Relaxed structures from a DFT study of these cases:
- an O vacancy with added Cl near the interface of amorphous La2O3 on amorphous SiO2
- an O vacancy near the interface of amorphous La2O3 on amorphous SiO2

They can include metastable forms and reference structures, such as a clean host or a free molecule. Learned potentials proposed many of the starting structures, and made any amorphous part.

A periodic cell (ClLa36O123Si35, charge +1), relaxed in r2SCAN:
195
Lattice="11 0 0 0 11 0 0 0 26.0342" pbc="T T T"
La 4.932 10.469 0.018
Si 1.363 3.889 0.075
O 5.736 8.111 0.246
O 0.948 8.225 0.328
La 1.371 0.847 0.47
O 7.43 10.865 0.553
La 8.737 2.988 0.734
O 9.994 0.447 0.798
O 2.752 3.351 0.806
La 10.339 6.465 0.85
O 0.135 3.306 0.964
O 3.058 10.416 1.082
La 2.812 7.08 1.353
O 6.056 3.299 1.545
O 8.806 5.008 2.121
La 7.291 9.026 2.417
O 5.423 10.608 2.414
O 0.905 6.12 2.556
O 9.561 8.364 2.576
O 8.64 2.068 2.846
La 6.511 5.367 2.766
O 1.355 0.876 2.938
O 4.142 5.805 2.909
La 2.836 3.887 3.247
La 10.099 0.053 3.275
La 6.398 1.585 3.403
O 2.683 8.322 3.386
La 3.235 10.6 3.449
O 6.432 7.545 3.99
La 9.807 3.942 4.065
O 3.986 2.18 4.191
La 0.251 7.626 4.191
O 7.952 10.33 4.307
O 6.925 4.093 4.526
O 1.113 3.73 4.758
La 4.047 7.189 4.943
O 10.266 1.721 5.012
O 0.274 9.876 5.014
La 1.455 1.561 5.612
O 3.632 4.991 5.618
O 10.076 5.764 5.57
O 6.41 1.483 5.726
La 7.486 8.539 6.007
O 3.065 10.649 6.038
O 1.82 7.404 6.104
La 5.34 3.463 6.171
La 8.555 1 6.367
La 1.459 5.149 6.689
O 5.329 8.146 6.801
La 1.343 9.478 7.108
O 7.424 10.329 7.52
O 1.639 2.788 7.621
O 8.795 3.005 7.643
La 8.801 5.526 7.672
O 8.841 7.856 7.809
La 4.923 10.506 7.753
O 10.61 0.197 7.947
O 6.274 4.931 8.021
O 5.037 2.022 8.34
O 10.892 5.127 8.503
O 2.928 9.807 8.801
O 2.866 5.489 8.929
La 5.029 6.787 8.907
La 10.688 2.528 9.073
La 9.091 9.802 9.219
La 7.08 2.914 9.28
La 3.232 3.112 9.333
O 5.738 8.928 9.581
O 8.877 1.355 10.115
O 8.463 4.669 10.112
La 0.917 5.976 10.319
O 0.046 8.897 10.578
O 2.25 1.468 10.713
O 0.986 3.796 10.758
La 2.131 10.229 10.866
O 6.001 6.489 11.306
Cl 3.174 7.624 11.28
O 8.344 9.828 11.52
O 6.435 2.27 11.552
O 4.125 3.771 11.588
La 6.183 8.854 11.736
La 8.011 5.358 12.135
La 8.463 1.123 12.299
O 4.546 10.546 12.326
Si 5.337 3.053 12.421
La 1.876 2.756 12.587
O 10.639 6.296 12.643
La 10.139 8.781 12.752
O 0.072 1.395 13.071
La 4.402 5.897 13.081
O 8.835 3.358 13.237
O 1.954 5.132 13.236
O 1.401 9.682 13.195
O 6.027 4.258 13.253
O 4.497 2.021 13.396
O 8.1 7.585 13.388
Si 4.596 0.402 13.67
Si 0.551 5.675 13.84
O 5.621 7.654 14.056
O 9.465 10.71 14.086
O 3.256 0.165 14.548
O 6.011 0.18 14.498
Si 10.593 0.78 14.51
O 10.758 4.484 14.63
Si 1.968 10.174 14.612
Si 9.444 3.502 14.717
Si 7.109 7.738 14.67
O 0.886 6.843 14.965
O 0.811 0.075 15.347
O 9.941 2.068 15.308
O 7.364 9.142 15.446
O 3.464 6.328 15.491
O 2.469 8.876 15.457
O 8.276 4.108 15.689
O 7.468 6.592 15.761
Si 2.169 7.344 15.814
Si 6.646 10.515 15.862
O 5.631 4.808 16.167
Si 7.244 5.138 16.395
O 7.722 0.482 16.597
Si 4.218 5.411 16.668
O 5.424 10.243 16.889
O 3.127 4.273 17.014
O 2.04 7.281 17.428
O 0.94 2.9 17.739
O 4.467 6.41 17.909
Si 8.238 1.155 17.974
O 7.575 5.148 17.987
O 9.849 1.337 18.068
O 7.518 2.589 18.184
Si 2.35 3.519 18.223
Si 5.158 9.871 18.436
Si 3.305 7.423 18.453
O 3.871 8.913 18.52
O 3.36 2.353 18.684
Si 10.719 2.527 18.748
O 9.722 3.8 18.948
Si 8.103 3.922 18.907
O 6.481 9.128 19.059
O 4.822 0.219 19.269
O 7.831 0.3 19.27
O 1.934 4.536 19.423
Si 3.749 1.278 19.823
O 2.861 6.934 19.897
Si 7.584 9.893 19.983
O 0.353 2.125 20.193
O 9.026 9.186 20.228
O 2.425 0.491 20.312
O 7.551 4.055 20.418
Si 2.503 5.516 20.574
O 4.396 2.134 21.045
Si 1.081 0.98 21.091
O 3.851 4.797 21.094
O 0.315 8.177 21.206
O 0.023 10.775 21.177
Si 10.238 9.38 21.314
O 6.837 10.155 21.389
O 1.494 5.916 21.787
Si 4.379 3.509 21.892
Si 7.422 3.815 22.002
Si 1.33 7.479 22.263
O 2.85 8.103 22.251
O 5.853 3.834 22.437
O 1.595 1.545 22.523
O 8.014 2.369 22.47
O 8.123 5.016 22.805
O 9.535 9.377 22.758
Si 6.308 10.094 22.88
O 4.753 9.698 23.084
O 3.454 3.333 23.214
Si 3.875 8.373 23.449
O 6.39 0.549 23.586
O 7.162 9.029 23.747
Si 2.422 2.17 23.776
O 4.921 7.2 23.808
O 0.812 7.779 23.765
Si 7.578 1.646 23.866
Si 8.742 8.696 23.958
O 8.974 7.121 24.07
Si 8.301 5.653 24.279
O 8.835 0.853 24.535
O 1.323 2.943 24.714
O 0.974 10.36 24.732
O 3.357 1.306 24.778
O 3.048 8.673 24.828
O 7.016 2.699 24.925
Si 1.342 8.844 24.936
O 6.854 5.909 25.016
O 9.234 4.86 25.28
Si 5.53 6.835 25.297
O 9.188 9.313 25.384
La 4.891 3.531 25.659
O 1.374 5.464 25.907
Si 8.867 10.851 25.858
O 4.524 5.801 26.017

A periodic cell (ClLa36O123Si35, charge +3), relaxed in r2SCAN:
195
Lattice="11 0 0 0 11 0 0 0 26.0342" pbc="T T T"
Si 1.282 3.928 0.14
O 5.763 8.098 0.252
O 0.921 8.239 0.336
La 1.367 0.837 0.428
O 7.428 10.871 0.577
La 8.739 2.969 0.662
O 9.99 0.471 0.785
La 10.212 6.56 0.759
O 2.704 3.5 0.861
O 3.092 10.462 1.026
O 0.095 3.314 1.075
La 2.715 6.945 1.306
O 5.71 3.267 1.76
O 8.743 5.032 2.03
La 7.251 8.997 2.338
O 5.446 10.557 2.43
O 0.696 6.034 2.537
O 9.544 8.463 2.629
O 8.67 2.106 2.796
O 1.371 0.86 2.92
La 6.569 5.279 2.917
O 4.164 5.853 2.865
La 10.088 0.022 3.245
La 3.217 3.725 3.24
O 2.574 8.242 3.32
La 3.251 10.508 3.368
La 6.454 1.526 3.477
La 10.268 3.934 3.657
O 6.447 7.528 3.985
La 0.278 7.594 4.167
O 4.008 1.923 4.349
O 7.947 10.447 4.277
O 6.851 3.913 4.627
O 1.417 3.595 4.671
La 4.066 7.3 4.909
O 10.284 1.737 4.98
O 0.374 9.939 5.027
O 3.856 4.994 5.338
O 10.252 5.625 5.284
La 1.517 1.421 5.547
O 6.261 1.32 5.868
La 7.509 8.585 5.929
O 3.209 10.306 5.858
O 1.896 7.313 6.106
La 8.549 1.041 6.374
La 5.382 3.545 6.407
La 1.706 4.995 6.651
O 5.392 8.157 6.83
La 1.439 9.413 7.092
La 8.986 5.429 7.264
O 1.761 2.63 7.53
O 8.94 7.782 7.535
O 7.492 10.29 7.554
La 4.999 10.624 7.626
O 8.82 2.981 7.659
O 10.541 0.11 7.835
O 6.646 5.034 7.91
O 3.704 4.929 8.13
O 10.986 4.952 8.295
O 5.251 2.091 8.472
O 2.811 10.466 8.624
La 5.192 6.708 8.803
La 10.766 2.385 8.956
La 9.193 9.618 9.135
La 3.27 2.922 9.396
La 7.252 3.138 9.421
O 5.173 9.182 9.74
O 8.902 1.525 10.147
O 8.77 4.896 10.379
Cl 2.681 7.133 10.413
La 0.024 5.75 10.478
O 10.52 8.145 10.514
O 1.037 3.558 10.626
La 3.05 10.136 10.834
O 2.676 1.31 11.027
O 5.918 6.556 11.153
O 8.406 9.88 11.4
O 4.052 3.886 11.603
O 6.532 2.697 11.682
La 6.359 8.852 11.704
La 8.45 1.172 12.304
La 7.867 5.368 12.412
O 4.982 10.681 12.359
Si 5.271 3.272 12.504
La 1.841 2.695 12.615
La 10.149 8.732 12.709
La 4.117 6.101 12.835
O 10.358 6.186 12.883
O 1.568 9.608 12.893
O 10.952 1.401 13.018
O 1.776 5.135 13.158
O 8.825 3.377 13.335
O 4.55 2.127 13.428
O 5.758 4.548 13.381
O 8.02 7.707 13.384
Si 4.735 0.523 13.705
O 5.537 7.715 13.889
Si 0.444 5.608 13.951
O 9.408 10.658 14.027
O 3.294 0.139 14.332
Si 10.552 0.712 14.449
Si 2.034 10.102 14.358
Si 6.973 7.773 14.647
O 6.05 0.363 14.66
Si 9.446 3.436 14.821
O 10.794 4.374 14.795
O 0.857 6.821 14.985
O 0.838 10.939 15.107
O 2.542 8.803 15.2
O 9.923 1.959 15.332
O 3.454 6.27 15.421
O 7.17 9.129 15.506
O 7.327 6.52 15.619
Si 2.193 7.333 15.745
O 8.267 4.08 15.753
Si 6.607 10.562 15.976
O 5.603 4.709 16.256
Si 7.193 5.114 16.406
Si 4.187 5.374 16.642
O 7.762 0.405 16.73
O 3.064 4.273 17.012
O 5.348 10.376 16.969
O 2.06 7.393 17.348
O 0.9 2.897 17.785
O 4.427 6.425 17.849
O 7.569 5.204 17.988
Si 8.223 1.18 18.073
O 9.83 1.358 18.165
O 7.503 2.627 18.188
Si 2.323 3.511 18.235
Si 3.294 7.454 18.415
Si 5.127 9.929 18.504
O 3.877 8.93 18.559
O 3.338 2.345 18.695
Si 10.687 2.57 18.817
Si 8.07 3.968 18.915
O 9.688 3.845 18.991
O 6.49 9.198 19.048
O 4.78 0.229 19.403
O 7.787 0.4 19.411
O 1.926 4.522 19.446
O 2.795 6.953 19.84
Si 3.693 1.311 19.881
Si 7.571 9.936 20.012
O 9.022 9.241 20.232
O 0.307 2.195 20.274
O 2.361 0.537 20.375
O 7.478 4.079 20.421
Si 2.471 5.55 20.556
O 4.3 2.202 21.103
O 3.832 4.884 21.122
Si 1.026 1.037 21.153
O 0.319 8.245 21.207
Si 10.217 9.42 21.331
O 10.963 10.841 21.273
O 6.807 10.093 21.427
O 1.451 5.947 21.764
Si 4.316 3.587 21.926
Si 7.356 3.856 22.002
Si 1.312 7.502 22.248
O 2.846 8.099 22.257
O 7.96 2.427 22.518
O 5.799 3.864 22.487
O 1.544 1.606 22.59
O 8.063 5.071 22.79
O 9.494 9.333 22.77
Si 6.277 10.094 22.906
O 4.722 9.713 23.157
O 3.379 3.446 23.259
Si 3.866 8.354 23.457
O 6.349 0.562 23.595
Si 2.375 2.26 23.808
O 4.947 7.208 23.802
O 0.793 7.778 23.762
O 7.132 9.067 23.823
Si 7.521 1.667 23.882
Si 8.707 8.7 23.987
O 8.913 7.124 24.184
Si 8.248 5.637 24.282
O 8.793 0.883 24.551
O 0.993 10.352 24.729
O 3.335 1.415 24.816
O 1.26 2.965 24.8
O 3.036 8.618 24.849
Si 1.339 8.826 24.929
O 6.946 2.668 24.998
O 6.809 5.844 25.06
O 9.213 4.819 25.242
Si 5.515 6.83 25.3
O 9.19 9.326 25.406
La 4.831 3.553 25.664
O 1.214 5.494 25.91
Si 8.855 10.864 25.858
O 4.448 5.825 25.977
La 4.948 10.47 25.984

A periodic cell (ClLa36O123Si35, net moment 1 μB), relaxed in r2SCAN:
195
Lattice="11 0 0 0 11 0 0 0 26.0342" pbc="T T T"
La 4.896 10.457 0.048
Si 1.369 3.888 0.059
O 5.744 8.106 0.236
O 0.95 8.208 0.347
La 1.351 0.861 0.475
O 7.411 10.861 0.548
La 8.727 2.99 0.748
O 9.981 0.432 0.791
O 2.746 3.337 0.803
O 0.132 3.295 0.92
La 10.333 6.446 0.9
O 3.022 10.436 1.096
La 2.81 7.031 1.38
O 6.099 3.259 1.508
O 8.786 4.984 2.151
La 7.269 8.984 2.385
O 5.392 10.558 2.411
O 0.904 6.106 2.582
O 9.538 8.305 2.564
O 8.623 2.043 2.821
La 6.467 5.321 2.757
O 1.341 0.921 2.931
O 4.097 5.715 2.912
La 10.079 0.038 3.267
La 2.737 3.8 3.288
La 6.389 1.521 3.393
O 2.709 8.3 3.381
La 3.169 10.605 3.488
O 6.403 7.502 3.94
O 4.069 2.183 4.114
La 9.664 3.91 4.178
La 0.217 7.6 4.223
O 7.925 10.306 4.269
O 6.961 4.064 4.519
O 1.026 3.649 4.826
La 4.024 7.14 4.939
O 10.162 1.656 4.994
O 0.322 9.863 4.951
O 3.591 4.925 5.613
O 10.06 5.754 5.602
O 6.376 1.439 5.722
La 1.288 1.485 5.763
La 7.466 8.553 5.96
O 3.007 10.66 6.041
La 5.33 3.433 6.141
O 1.815 7.374 6.086
La 8.522 0.986 6.422
La 1.421 5.122 6.692
O 5.302 8.123 6.768
La 1.294 9.42 7.137
O 8.773 3.072 7.532
O 7.372 10.295 7.526
O 9.043 7.977 7.555
O 1.576 2.808 7.68
La 4.89 10.488 7.721
O 10.651 0.26 7.772
La 8.797 5.621 7.757
O 6.276 4.951 8.04
O 4.977 2.026 8.283
O 10.875 5.13 8.515
O 2.908 9.76 8.762
O 2.834 5.51 8.916
La 4.972 6.785 8.907
La 10.604 2.643 9.093
La 7.046 2.886 9.212
La 9.125 9.765 9.185
La 3.212 3.135 9.339
O 5.667 8.916 9.561
O 8.842 1.307 9.978
O 8.561 4.421 10.097
La 0.884 5.989 10.347
O 0.128 9.126 10.493
O 2.362 1.48 10.761
O 1.002 3.804 10.774
La 2.222 10.238 10.871
O 5.989 6.453 11.28
Cl 3.15 7.59 11.321
O 6.437 2.248 11.496
O 8.343 9.91 11.48
O 4.153 3.782 11.58
La 6.253 8.817 11.689
La 8.084 5.405 12.016
La 8.503 1.162 12.209
O 4.617 10.514 12.325
Si 5.372 3.049 12.39
La 1.921 2.752 12.606
La 10.134 8.779 12.633
O 10.734 6.301 12.68
O 0.087 1.402 13.025
La 4.46 5.878 13.084
O 8.881 3.407 13.197
O 6.08 4.238 13.226
O 1.41 9.65 13.173
O 2.018 5.098 13.318
O 4.535 2.012 13.369
O 8.141 7.599 13.391
Si 4.625 0.394 13.651
Si 0.611 5.666 13.887
O 5.661 7.662 14.041
O 9.462 10.715 14.015
O 3.252 0.173 14.491
O 6.014 0.189 14.521
Si 10.588 0.776 14.453
Si 1.968 10.171 14.577
Si 9.463 3.513 14.686
O 10.786 4.483 14.663
Si 7.146 7.744 14.661
O 0.932 6.824 15.024
O 0.808 0.08 15.301
O 9.936 2.06 15.261
O 3.523 6.372 15.516
O 2.482 8.903 15.464
O 7.386 9.142 15.458
O 8.294 4.098 15.677
O 7.496 6.598 15.759
Si 2.212 7.368 15.833
Si 6.659 10.51 15.862
O 5.659 4.816 16.175
Si 7.278 5.141 16.38
O 7.73 0.471 16.615
Si 4.255 5.435 16.679
O 5.432 10.228 16.887
O 3.153 4.301 17.02
O 2.086 7.31 17.449
O 0.975 2.9 17.731
O 4.505 6.412 17.941
Si 8.265 1.157 17.974
O 9.877 1.34 18.048
O 7.614 5.151 17.976
O 7.547 2.592 18.182
Si 2.377 3.535 18.218
Si 5.19 9.877 18.439
Si 3.343 7.428 18.479
O 3.911 8.916 18.571
O 3.394 2.373 18.682
Si 10.749 2.525 18.732
O 9.757 3.8 18.937
Si 8.137 3.926 18.896
O 6.523 9.146 19.051
O 4.861 0.237 19.255
O 7.878 0.319 19.291
O 1.945 4.54 19.424
Si 3.783 1.289 19.811
O 2.879 6.933 19.916
Si 7.61 9.91 19.991
O 0.376 2.114 20.178
O 9.045 9.191 20.243
O 2.458 0.497 20.292
O 7.593 4.058 20.41
Si 2.513 5.514 20.582
O 4.43 2.135 21.038
Si 1.114 0.975 21.076
O 3.861 4.79 21.094
O 0.312 8.16 21.226
O 0.067 10.761 21.166
Si 10.257 9.382 21.328
O 6.84 10.165 21.385
O 1.504 5.907 21.796
Si 4.407 3.508 21.888
Si 7.453 3.808 21.992
Si 1.332 7.468 22.283
O 2.845 8.104 22.261
O 5.883 3.849 22.413
O 1.625 1.542 22.507
O 8.023 2.349 22.451
O 8.167 4.994 22.802
O 9.552 9.41 22.77
Si 6.307 10.095 22.877
O 4.754 9.69 23.073
O 3.491 3.318 23.211
Si 3.872 8.374 23.459
O 6.384 0.55 23.579
O 7.167 9.022 23.725
Si 2.443 2.166 23.769
O 4.905 7.19 23.813
O 0.82 7.764 23.784
Si 7.579 1.642 23.856
Si 8.747 8.7 23.948
O 8.991 7.125 24.014
Si 8.324 5.661 24.267
O 8.825 0.836 24.526
O 1.344 2.958 24.684
O 0.963 10.346 24.741
O 3.36 1.294 24.776
O 3.051 8.681 24.838
O 7.025 2.712 24.896
O 6.872 5.93 24.981
Si 1.341 8.834 24.96
O 9.242 4.885 25.292
Si 5.54 6.827 25.292
O 9.167 9.3 25.387
La 4.893 3.503 25.675
O 1.386 5.465 25.909
Si 8.849 10.843 25.857
O 4.562 5.781 26.031

A periodic cell (ClLa36O123Si35, net moment 1 μB), relaxed in r2SCAN:
195
Lattice="11 0 0 0 11 0 0 0 26.0342" pbc="T T T"
O 4.58 5.76 0.031
Si 1.342 3.894 0.06
La 4.886 10.449 0.054
O 5.734 8.098 0.259
O 0.927 8.197 0.368
La 1.326 0.872 0.464
O 7.4 10.832 0.564
La 8.693 2.979 0.749
O 9.967 0.43 0.796
O 2.715 3.345 0.81
O 0.101 3.303 0.916
La 10.304 6.433 0.91
O 3.003 10.459 1.074
La 2.788 6.993 1.393
O 6.077 3.219 1.518
O 8.733 4.967 2.154
La 7.228 8.944 2.403
O 5.372 10.529 2.418
O 0.859 6.084 2.601
O 9.503 8.298 2.576
O 8.591 2.008 2.813
La 6.425 5.26 2.793
O 1.298 0.938 2.917
O 4.067 5.679 2.933
La 10.045 0.019 3.267
La 2.698 3.759 3.296
La 6.362 1.472 3.426
O 2.707 8.267 3.373
La 3.113 10.581 3.469
O 6.378 7.454 3.975
O 4.087 2.196 4.094
La 9.638 3.858 4.171
La 0.157 7.571 4.237
O 7.885 10.284 4.297
O 6.952 3.955 4.545
O 0.991 3.586 4.845
O 0.341 9.859 4.917
O 10.086 1.615 5.022
La 3.992 7.12 4.959
O 3.561 4.893 5.622
O 10.033 5.7 5.574
O 6.226 1.281 5.809
La 1.215 1.444 5.802
O 3.012 10.646 5.921
La 7.42 8.541 5.987
O 1.787 7.347 6.075
La 5.289 3.402 6.153
La 8.452 0.955 6.467
La 1.386 5.092 6.679
O 5.248 8.125 6.839
La 1.25 9.399 7.1
O 9.155 7.986 7.396
O 8.681 3.075 7.513
La 4.842 10.616 7.539
O 7.344 10.227 7.617
O 10.589 0.237 7.718
O 1.547 2.795 7.698
La 8.741 5.616 7.698
O 6.206 4.949 8.05
O 4.942 2.039 8.286
O 10.805 5.102 8.463
O 2.767 10.116 8.615
O 2.804 5.574 8.917
La 4.905 6.801 8.963
La 10.549 2.665 9.089
La 9.217 9.662 9.134
La 7.005 2.92 9.231
La 3.177 3.168 9.369
O 5.096 9.098 9.832
O 8.81 1.333 9.973
O 8.578 4.465 10.091
La 0.786 6.027 10.293
O 10.945 8.447 10.361
O 1.049 3.712 10.711
La 3.03 10.233 10.815
O 2.689 1.448 10.88
O 5.912 6.481 11.269
O 8.504 9.859 11.435
O 6.473 2.323 11.509
Cl 2.887 7.5 11.538
O 4.178 3.835 11.616
La 6.403 8.765 11.67
La 8.073 5.381 12.031
La 8.502 1.126 12.194
Si 5.406 3.109 12.411
O 4.975 10.599 12.409
La 1.933 2.692 12.598
O 10.734 6.222 12.645
La 10.305 8.752 12.576
O 10.966 1.508 12.947
O 1.576 9.894 12.962
La 4.45 5.89 13.113
O 8.828 3.403 13.203
O 6.122 4.306 13.233
O 4.628 2.074 13.431
O 1.992 4.988 13.411
O 8.25 7.611 13.377
Si 4.819 0.475 13.733
Si 0.581 5.611 13.894
O 5.758 7.675 13.979
O 9.561 10.664 13.991
Si 10.606 0.814 14.386
Si 2.067 10.269 14.438
O 3.439 0.144 14.506
O 6.18 0.334 14.638
Si 7.231 7.748 14.634
Si 9.408 3.496 14.694
O 10.691 4.511 14.712
O 0.902 6.833 14.975
O 0.939 0.231 15.147
O 9.907 2.04 15.249
O 2.408 8.932 15.306
O 7.433 9.141 15.449
O 3.503 6.438 15.495
O 8.224 4.043 15.691
O 7.543 6.582 15.727
Si 2.173 7.422 15.77
Si 6.749 10.508 15.923
O 5.627 4.881 16.154
Si 7.256 5.143 16.368
O 7.832 0.381 16.745
Si 4.223 5.494 16.661
O 5.469 10.225 16.883
O 3.125 4.356 16.997
O 2.067 7.427 17.391
O 0.963 2.943 17.739
O 4.462 6.468 17.924
O 7.578 5.15 17.97
Si 8.304 1.154 18.07
O 9.911 1.354 18.129
O 7.563 2.586 18.201
Si 2.375 3.571 18.199
Si 3.305 7.496 18.449
Si 5.201 9.914 18.439
O 3.395 2.401 18.633
O 3.91 8.969 18.576
Si 10.759 2.577 18.768
O 9.748 3.84 18.948
Si 8.124 3.941 18.899
O 6.54 9.195 19.048
O 4.867 0.284 19.239
O 7.899 0.372 19.418
O 1.964 4.565 19.42
Si 3.777 1.335 19.783
O 2.818 6.986 19.876
Si 7.609 9.926 20.032
O 0.395 2.185 20.216
O 2.454 0.54 20.271
O 9.042 9.198 20.266
O 7.577 4.07 20.413
Si 2.508 5.563 20.565
O 4.403 2.203 21.004
Si 1.116 1.007 21.077
O 3.868 4.87 21.096
O 0.325 8.203 21.241
O 0.056 10.801 21.155
Si 10.26 9.414 21.34
O 6.8 10.115 21.412
O 1.489 5.93 21.78
Si 4.389 3.564 21.876
Si 7.438 3.815 21.995
Si 1.329 7.482 22.293
O 2.852 8.095 22.283
O 5.867 3.87 22.415
O 1.633 1.538 22.518
O 8.001 2.353 22.457
O 8.159 4.997 22.805
O 9.554 9.433 22.783
Si 6.295 10.076 22.912
O 4.745 9.676 23.143
O 3.463 3.361 23.19
Si 3.864 8.351 23.496
O 6.373 0.544 23.586
Si 2.44 2.196 23.766
O 4.898 7.166 23.841
O 0.813 7.76 23.795
O 7.172 9.014 23.754
Si 7.562 1.641 23.86
O 9.004 7.124 24.007
Si 8.757 8.699 23.955
Si 8.329 5.663 24.268
O 8.803 0.834 24.541
O 1.329 2.973 24.681
O 3.369 1.341 24.774
O 0.966 10.333 24.75
O 7.004 2.711 24.899
O 3.037 8.645 24.873
O 6.888 5.943 24.998
Si 1.329 8.819 24.983
O 9.242 4.877 25.29
Si 5.545 6.814 25.319
O 9.176 9.295 25.396
La 4.869 3.479 25.688
O 1.363 5.471 25.915
Si 8.835 10.832 25.868

A periodic cell (ClLa36O123Si35, net moment 1 μB), relaxed in r2SCAN:
195
Lattice="11 0 0 0 11 0 0 0 26.0342" pbc="T T T"
La 4.922 10.471 0.005
Si 1.288 3.902 0.162
O 5.681 8.096 0.212
O 0.898 8.224 0.301
La 1.33 0.832 0.468
O 7.4 10.856 0.51
O 9.956 0.452 0.8
La 8.638 2.968 0.757
O 2.699 3.421 0.874
La 10.248 6.505 0.85
O 3.038 10.409 1.024
O 0.073 3.3 1.064
La 2.75 7.005 1.314
O 5.96 3.295 1.613
O 8.759 5.007 2.058
La 7.266 9.048 2.389
O 5.411 10.594 2.396
O 0.76 6.017 2.577
O 9.547 8.421 2.613
O 4.205 5.896 2.791
O 1.295 0.817 2.876
O 8.636 2.077 2.86
La 6.561 5.333 2.898
La 10.086 0.028 3.302
La 3.1 3.877 3.319
O 2.584 8.259 3.326
La 3.214 10.551 3.394
La 6.386 1.572 3.567
La 10.202 3.918 3.767
O 6.445 7.556 3.962
O 3.885 1.956 4.228
La 0.283 7.59 4.231
O 7.909 10.39 4.287
O 6.687 3.91 4.549
O 1.346 3.701 4.807
La 4.07 7.28 4.887
O 10.332 1.747 5.025
O 0.332 9.886 5.083
O 9.942 5.729 5.209
O 3.827 5.02 5.39
La 1.545 1.493 5.55
O 6.328 1.383 5.905
La 7.55 8.485 5.944
O 3.255 10.305 5.872
O 1.885 7.312 6.144
La 8.57 0.985 6.394
La 5.354 3.531 6.429
La 1.87 5.01 6.849
O 5.431 8.072 6.793
La 1.507 9.463 7.126
La 9.015 5.4 7.331
O 7.521 10.216 7.52
O 1.779 2.583 7.58
La 5.06 10.609 7.606
O 8.855 2.929 7.685
O 8.896 7.718 7.65
O 6.682 4.99 7.882
O 10.578 0.04 7.982
O 3.782 4.774 8.265
O 0.016 4.924 8.348
O 5.299 1.989 8.513
O 2.905 10.583 8.679
La 5.222 6.656 8.776
La 10.759 2.307 8.99
La 9.167 9.558 9.167
La 3.302 2.723 9.435
La 7.237 3.106 9.414
O 5.264 9.13 9.668
Cl 2.531 7.196 9.991
O 8.836 1.517 10.195
O 8.782 4.851 10.375
La 0.028 5.687 10.525
O 1.039 3.461 10.649
O 10.429 8.045 10.569
La 3.163 10.051 10.862
O 5.945 6.481 11.097
O 2.755 1.24 11.208
O 8.416 9.887 11.457
O 3.987 3.894 11.62
O 6.515 2.837 11.713
La 6.316 8.783 11.684
La 8.334 1.123 12.321
O 5.291 10.887 12.261
La 7.813 5.337 12.37
Si 5.227 3.366 12.536
La 1.845 2.686 12.631
La 4.039 6.238 12.705
La 10.104 8.713 12.711
O 10.267 6.172 12.924
O 1.518 9.561 12.866
O 10.88 1.436 12.969
O 1.698 5.193 13.083
O 8.773 3.359 13.377
O 5.683 4.658 13.398
O 7.995 7.678 13.406
O 4.583 2.191 13.499
Si 4.84 0.579 13.628
Si 0.396 5.615 13.94
O 5.521 7.689 13.96
O 9.444 10.647 14.092
O 3.416 0.01 14.156
Si 2.068 10.099 14.273
Si 10.575 0.741 14.407
O 6.095 0.413 14.68
Si 6.962 7.758 14.665
Si 9.444 3.428 14.827
O 10.796 4.367 14.804
O 0.955 0.066 15.011
O 0.826 6.815 14.995
O 2.494 8.824 15.207
O 9.959 1.965 15.348
O 3.422 6.272 15.399
O 7.175 9.128 15.521
O 7.352 6.543 15.687
Si 2.171 7.34 15.721
O 8.291 4.076 15.806
Si 6.623 10.568 15.964
O 5.613 4.708 16.258
Si 7.203 5.118 16.416
Si 4.189 5.383 16.589
O 7.773 0.389 16.762
O 3.076 4.274 16.996
O 5.349 10.396 16.953
O 2.054 7.397 17.335
O 0.909 2.896 17.785
O 4.432 6.434 17.803
O 7.557 5.201 18.011
Si 8.231 1.175 18.089
O 9.839 1.353 18.189
O 7.512 2.621 18.209
Si 2.337 3.516 18.216
Si 3.302 7.453 18.38
O 3.884 8.93 18.537
Si 5.132 9.932 18.476
O 3.344 2.343 18.677
Si 10.697 2.574 18.819
Si 8.077 3.969 18.923
O 9.699 3.85 18.985
O 6.499 9.206 19.015
O 4.777 0.224 19.389
O 7.791 0.406 19.435
O 1.94 4.527 19.427
O 2.829 6.947 19.814
Si 3.694 1.31 19.867
Si 7.569 9.928 20.004
O 9.026 9.238 20.2
O 0.318 2.206 20.278
O 2.358 0.54 20.354
O 7.503 4.088 20.43
Si 2.489 5.554 20.54
O 4.306 2.2 21.08
O 3.838 4.873 21.112
Si 1.031 1.037 21.155
O 0.315 8.246 21.17
O 10.962 10.841 21.243
Si 10.213 9.419 21.314
O 6.796 10.044 21.409
O 1.458 5.961 21.73
Si 4.319 3.575 21.925
Si 7.372 3.847 22.012
Si 1.311 7.517 22.225
O 2.837 8.124 22.214
O 7.98 2.41 22.486
O 5.806 3.855 22.459
O 1.553 1.591 22.585
O 9.477 9.333 22.739
O 8.073 5.054 22.805
Si 6.276 10.084 22.899
O 4.713 9.726 23.113
O 3.373 3.424 23.236
Si 3.85 8.377 23.429
O 6.37 0.562 23.543
O 4.928 7.222 23.743
O 0.781 7.79 23.724
Si 2.379 2.24 23.824
O 7.129 9.05 23.801
Si 7.542 1.66 23.866
Si 8.707 8.692 23.973
O 8.922 7.118 24.131
Si 8.248 5.642 24.3
O 8.808 0.868 24.521
O 0.966 10.358 24.703
O 3.347 1.389 24.803
O 1.266 2.956 24.793
O 3.012 8.632 24.806
O 6.949 2.678 24.941
Si 1.313 8.837 24.915
O 6.794 5.883 25.027
O 9.184 4.827 25.276
Si 5.471 6.829 25.255
O 9.195 9.327 25.375
La 4.837 3.537 25.715
Si 8.847 10.861 25.843
O 1.251 5.467 25.93
O 4.397 5.808 25.879
